[r²SCAN+rVV10] Cs2SnIBrCl2 (space group I4mm, tetragonal): nearest neighbours (Sn–Cl) = 2.77 Å, nearest neighbours (Sn–Br) = 2.90 Å, nearest neighbours (Sn–I) = 3.21 Å, nearest neighbours (Cs–Cl) = 3.62 Å, nearest neighbours (Cs–Br) = 3.71 Å
[r²SCAN+U] Mg6NiCoO8 (space group P4/mmm, tetragonal): nearest neighbours (Mg–O) = 2.08 Å, nearest neighbours (Ni–O) = 2.10 Å, nearest neighbours (Co–O) = 2.11 Å
[r²SCAN+rVV10] CsAgPaSe3 (space group Cmcm, orthorhombic): nearest neighbours (Ag–Se) = 2.61 Å, nearest neighbours (Pa–Se) = 2.90 Å, nearest neighbours (Cs–Se) = 3.59 Å
[r²SCAN+U] NiPtO3 (space group R-3, rhombohedral): nearest neighbours (Ni–O) = 2.00 Å, nearest neighbours (Pt–O) = 2.01 Å
[r²SCAN+rVV10] C13H13NO (space group P-1): nearest neighbours (H–O) = 1.01 Å, nearest neighbours (H–N) = 1.02 Å, nearest neighbours (C–H) = 1.08 Å, nearest neighbours (C–O) = 1.36 Å, nearest neighbours (C–C) = 1.39 Å
[r2SCAN] YPt2Ga2 (space group I4/mmm, tetragonal): nearest neighbours (Pt–Ga) = 2.54 Å, nearest neighbours (Y–Pt) = 3.13 Å
[r²SCAN+rVV10] Cs2ZnGeS4 (space group Fddd): nearest neighbours (Ge–S) = 2.22 Å, nearest neighbours (Zn–S) = 2.35 Å, nearest neighbours (Cs–S) = 3.59 Å
[r2SCAN] Y3ThP4 (space group Cmmm, orthorhombic): nearest neighbours (Y–P) = 2.84 Å, nearest neighbours (Th–P) = 2.88 Å
[r²SCAN+rVV10] LaY6Te8 (space group Fm-3m, cubic): nearest neighbours (Y–Te) = 3.07 Å, nearest neighbours (La–Te) = 3.23 Å
[r2SCAN] Rh5Pd (space group Cmmm, orthorhombic): nearest neighbours (Rh–Rh) = 2.64 Å, nearest neighbours (Rh–Pd) = 2.70 Å
[r2SCAN] Ni4ZnAl5 (space group P4/mmm): nearest neighbours (Ni–Al) = 2.44 Å, nearest neighbours (Zn–Al) = 2.70 Å
[r2SCAN] Ti4SnC2Sb (space group P-6m2): nearest neighbours (Ti–C) = 2.15 Å, nearest neighbours (Ti–Sb) = 2.88 Å, nearest neighbours (Ti–Sn) = 2.96 Å
[r2SCAN] Mg3Al13 (space group Amm2, orthorhombic): nearest neighbours (Al–Al) = 2.82 Å, nearest neighbours (Mg–Al) = 2.85 Å
[r2SCAN] YFe6Ge6 (space group Cmcm): nearest neighbours (Fe–Ge) = 2.48 Å, nearest neighbours (Ge–Ge) = 2.51 Å, nearest neighbours (Y–Ge) = 2.83 Å
[r2SCAN] La2Cu4Zn3In (space group P-4m2, tetragonal): nearest neighbours (Cu–Zn) = 2.42 Å, nearest neighbours (Cu–In) = 2.60 Å, nearest neighbours (La–Cu) = 3.19 Å
[r2SCAN] La4Pd12As (space group Im-3m, cubic): nearest neighbours (Pd–As) = 2.51 Å, nearest neighbours (Pd–Pd) = 2.81 Å, nearest neighbours (La–Pd) = 3.05 Å
[r2SCAN] Co3PdSb8 (space group P2/m, monoclinic): nearest neighbours (Co–Sb) = 2.49 Å, nearest neighbours (Pd–Sb) = 2.68 Å
[r2SCAN] La3CuIn3 (space group C2/m): nearest neighbours (Cu–In) = 2.73 Å, nearest neighbours (In–In) = 2.92 Å, nearest neighbours (La–Cu) = 3.30 Å, nearest neighbours (La–In) = 3.30 Å
[r²SCAN+U] KPuO(AsO4) (space group C2/c, monoclinic): nearest neighbours (As–O) = 1.69 Å, nearest neighbours (Pu–O) = 2.09 Å, nearest neighbours (K–O) = 2.60 Å
[r2SCAN] Tm2RuB6 (space group Pbam, orthorhombic): nearest neighbours (B–B) = 1.71 Å, nearest neighbours (Ru–B) = 2.32 Å, nearest neighbours (Tm–B) = 2.56 Å
[r2SCAN] B19 VPt: nearest neighbours (Pt–Pt) = 2.70 Å, nearest neighbours (V–V) = 2.70 Å
[r2SCAN] AgZn8Ga5 (space group I-4): nearest neighbours (Zn–Zn) = 2.50 Å, nearest neighbours (Zn–Ga) = 2.52 Å, nearest neighbours (Ga–Ga) = 2.67 Å, nearest neighbours (Ag–Zn) = 2.71 Å
[r2SCAN] LiCuSe (space group Pnma, orthorhombic): nearest neighbours (Cu–Se) = 2.49 Å, nearest neighbours (Li–Se) = 2.58 Å
[r2SCAN] LaPt5Ge2 (space group Immm, orthorhombic): nearest neighbours (Pt–Ge) = 2.41 Å, nearest neighbours (La–Ge) = 3.20 Å